First-principles data

Calculations on BAl2N3 (Cc) (-1% biaxial strain in the (100) plane) with r2SCAN yield a lowest q = 0 optical phonon frequency ν<sub>opt</sub> (minus sign if imaginary) of 257.5 cm^-1, a mean electronic dielectric constant ε<sub>∞</sub> of 4.465 and a long-wavelength refractive index n<sub>∞</sub> averaged over polarisation directions of 2.113. Calculations on ScTiN (P-6m2, no. 187) with HSE12s yield a lowest q = 0 optical phonon frequency ν<sub>opt</sub> (minus sign if imaginary) of 102.6 cm^-1. With PBEsol, we obtain for InAu2Bi (Pm) a D(E) averaged from about 0.2 eV below to about 0.2 eV above E<sub>F</sub> of 0.393 states/eV per atom and a Fermi-surface average of v<sub>F</sub> of 9.369 10⁵ m/s. Calculations on cubic double perovskite Sr<sub>2</sub>AlTaO<sub>6</sub> (+1.2% uniaxial deformation along [001]) with HSE06 yield a mass density of 6.724 g/cm^3, a ⟨d<sub>NN</sub>⟩ of 2.087 Å, a shortest Al–neighbor distance in the first coordination shell of 1.904 Å, a longest Al bond length in the first coordination shell of 1.949 Å and an average Poisson strain of -0.322 %. Calculations on CuIn<sub>2</sub>PS<sub>2</sub> (I-4m2, no. 119) with HSE06 yield a theoretical electronic band gap of 1.0 eV. Calculations on NiCo (Pm-3m, no. 221) with HSE06 yield a V/N of 11 Å³/atom. Calculations on Ti<sub>3</sub>ZnN<sub>2</sub> (P6<sub>3</sub>/mmc, no. 194) with PET-MAD-S 1.6 (machine-learned potential) yield a lowest q = 0 optical phonon frequency ν<sub>opt</sub> (minus sign if imaginary) of 62.74 cm^-1. With SevenNet-l3i5 (machine-learned potential), we obtain for Y<sub>6</sub>SbO<sub>12</sub> (R-3, no. 148) (remark: without LO-TO splitting) a maximum zone-center phonon frequency (no LO-TO splitting) of 584 cm^-1. Calculations on Ta5Pd2 (I4/mmm) (+0.8% biaxial strain in the (001) plane) with HSE06 yield a theoretical electronic band gap of 0.0 eV. Calculations on ordered Mg<sub>1.75</sub>Zn<sub>0.25</sub>Si (P-43m, no. 215) with SevenNet-0 (machine-learned potential) yield a longitudinal sound velocity v<sub>l</sub> (polycrystalline) of 6.259 km s⁻¹, a polycrystalline shear wave velocity of 3.182 km s⁻¹ and a Debye temperature (elastic) of 385.6 K. In experiments on Mg2Si (Fm-3m), a = 6.39 Å (β, cubic, precipitate phase in Al-Mg-Si alloys) and the density is 1.95 g/cm³. Calculations on antifluorite Mg<sub>2</sub>Si with r2SCAN yield a unit-cell parameter a of 6.328 Å, a mass density of 2.010 g/cm^3, a ⟨d<sub>NN</sub>⟩ of 2.740 Å, a shortest Mg–neighbor distance in the first coordination shell of 2.740 Å and a longest Mg bond length in the first coordination shell of 2.740 Å. Calculations on CuIn<sub>4</sub>AlSe<sub>8</sub> (P-42m, no. 111) with r2SCAN yield a V/N of 28 Å³/atom.